{"compound": "Ti2GaN", "space_group": "P63/mmc", "method": "DFT-r2SCAN", "volume [Å³ per atom]": 12.9}
{"compound": "calcium magnesium phosphide (CaMg2P2)", "space_group": "P-3m1, trigonal", "method": "AFQMC on cohesion (against r2SCAN+rVV10)", "AFQMC correction to E_coh [eV atom⁻¹]": -0.21}
{"compound": "Mg4In2Ga5 intermetallic", "space_group": "P2/m, monoclinic", "method": "DFT-r2SCAN", "ΔHf [eV atom⁻¹]": -0.09}
{"compound": "Hf3ZrZnGa11 intermetallic", "space_group": "P4mm, tetragonal", "method": "DFT-r2SCAN", "magnetic moment per atom [Bohr magnetons per atom]": 0.00}
{"compound": "MnCoGa intermetallic", "space_group": "P3m1, trigonal", "method": "DFT-r2SCAN", "remark": "the magnetic order is undecided", "max. atomic moment [Bohr magnetons]": 3.29, "magnetic polarization J [T]": 0.33, "absolute DOS spin polarization at EF [%]": 62, "E(lowest non-FM order) − E(FM) [meV per magnetic atom]": -17}
{"compound": "Co2FeSi", "space_group": "Fm-3m", "method": "OFR2", "crystal density [g/cm^3]": 7.76, "electronic DOS g(EF) [per eV per atom]": 0.57}
{"compound": "manganese platinum selenide (MnPt2Se6)", "space_group": "P-31m, trigonal", "method": "DFT-r2SCAN", "crystal density [g/cm^3]": 7.28, "decomposition energy (negative if stable) [meV per atom]": 19, "cohesive energy (E_coh) [eV atom⁻¹]": 3.82}
{"compound": "brizziite (NaSbO3)", "method": "DFT-HSE06", "calculated band gap [eV]": 4.69, "experiment": "band gap = 3.6 eV (ilmenite)"}